When Zn2Hg2Cd3Te7 (space group No. 160) is calculated with Stillinger-Weber (force field), the bulk modulus K is 46 GPa. We ran PBEsol on AgLaCaSeTe2 (space group No. 63) (remark: doubtful) and found that its static εr is 20.